Computed values

When P replacing O in B1 MgO (charge +2, spin 1/2, about C2 symmetry, nucleus: O with 6 Mg at 1.94 to 2.14 Å, 3.15 Å from the atom with the most spin, mean of 2 alike) is calculated with PBEsol on HSE06 geometries (remark: this charge is never the stable one), the ¹⁷O hyperfine coupling (A_xx + A_yy + A_zz)/3 is 1.30 MHz, the oxygen-17 anisotropic hyperfine constant b, defined by A∥ = a + 2b is 0.03 MHz, the ¹⁷O nuclear quadrupole coupling e²Qq/h is 1.14 MHz and the N↑ − N↓ in the atom's Voronoi cell is -0.002 electrons.

We ran PBEsol on HSE06 geometries on a F–H defect pair (Fᵢ–Hᵢ) in alpha-quartz SiO₂ in P3₂21 (charge -1, spin 1/2, about C1 symmetry, nucleus: O with 2 Si at 1.61 Å, 2.31 Å from the atom with the most spin) (remark: this charge is never the stable one) and found that its ¹⁷O hyperfine coupling (A_xx + A_yy + A_zz)/3 is -31.1 MHz, its oxygen-17 anisotropic hyperfine constant b, defined by A∥ = a + 2b is -4.81 MHz, its ¹⁷O nuclear quadrupole coupling e²Qq/h is -5.23 MHz and its N↑ − N↓ in the atom's Voronoi cell is 0.030 electrons.

When a F–H defect pair (F_O–Hᵢ) in monoclinic HfO₂ (charge +1, spin 1/2, on the O site with 3 Hf at a mean 2.08 Å, about C1 symmetry, nucleus: O with 4 Hf at 2.12 to 2.29 Å, 2.13 Å from the atom with the most spin) is calculated with PBEsol on HSE06 geometries (remark: this charge is never the stable one), the ¹⁷O hyperfine coupling (A_xx + A_yy + A_zz)/3 is -0.43 MHz, the oxygen-17 anisotropic hyperfine constant b, defined by A∥ = a + 2b is -5.99 MHz and the N↑ − N↓ in the atom's Voronoi cell is 0.075 electrons.

We ran r²SCAN on HSE06 geometries on the O self-interstitial in HfZrO₄ in Pc (polar orthorhombic phase, Hf and Zr in alternate (001) planes, charge +1, spin 1/2, about C1 symmetry, nucleus: O with 1 O at 1.31 Å, 2 Zr at 2.15 to 2.22 Å and 1 Hf at 2.86 Å, part of the defect, 1.31 Å from the atom with the most spin) (remark: this charge is never the stable one; in a test radical the isotropic part was over 25% off the all-electron value) and found that its ¹⁷O hyperfine coupling (A_xx + A_yy + A_zz)/3 is -42.0 MHz and its oxygen-17 anisotropic hyperfine constant b, defined by A∥ = a + 2b is -59.2 MHz.

We ran PBEsol on HSE06 geometries on Cu on Ti's site in anatase TiO2 in I41/amd (charge 0, spin 3/2, about C2v symmetry, nucleus: O with 3 Ti at 1.92 to 2.00 Å, 3.83 Å from the atom with the most spin, mean of 4 alike) (remark: a lower, rearranged state exists) and found that its ¹⁷O hyperfine coupling (A_xx + A_yy + A_zz)/3 is -2.05 MHz, its oxygen-17 anisotropic hyperfine constant b, defined by A∥ = a + 2b is -3.29 MHz, its ¹⁷O nuclear quadrupole coupling e²Qq/h is -1.05 MHz and its N↑ − N↓ in the atom's Voronoi cell is 0.062 electrons.

When a N interstitial in β-Ga₂O₃ (charge 0, spin 1/2, about C1 symmetry, nucleus: O with 3 Ga at 1.83 to 1.95 Å, 2.74 Å from the atom with the most spin) is calculated with DD-PBE0 on HSE06 geometries, the ¹⁷O hyperfine coupling (A_xx + A_yy + A_zz)/3 is -8.37 MHz, the oxygen-17 anisotropic hyperfine constant b, defined by A∥ = a + 2b is -2.18 MHz, the ¹⁷O nuclear quadrupole coupling e²Qq/h is 6.64 MHz and the N↑ − N↓ in the atom's Voronoi cell is 0.012 electrons.

When C replacing O in monoclinic ZrO₂ (charge -1, spin 1/2, on the O site with 4 Zr at a mean 2.21 Å, about C1 symmetry, nucleus: O with 3 Zr at 2.05 to 2.17 Å, 2.96 Å from the atom with the most spin) is calculated with DD-PBE0 on HSE06 geometries (remark: this charge is never the stable one), the ¹⁷O hyperfine coupling (A_xx + A_yy + A_zz)/3 is -6.47 MHz, the oxygen-17 anisotropic hyperfine constant b, defined by A∥ = a + 2b is -3.53 MHz, the ¹⁷O nuclear quadrupole coupling e²Qq/h is -0.65 MHz and the N↑ − N↓ in the atom's Voronoi cell is 0.023 electrons.

When N on O's site next to Si on In's site in bixbyite In2O3 in Ia-3 (charge +1, spin 1/2, on the In site with 6 O at a mean 2.19 Å, about C1 symmetry, nucleus: O with 4 In at 2.16 to 2.18 Å, 2.77 Å from the atom with the most spin) is calculated with r²SCAN on HSE06 geometries (remark: this charge is never the stable one; in a test radical the isotropic part was over 25% off the all-electron value), the ¹⁷O hyperfine coupling (A_xx + A_yy + A_zz)/3 is -9.85 MHz and the oxygen-17 anisotropic hyperfine constant b, defined by A∥ = a + 2b is -5.36 MHz.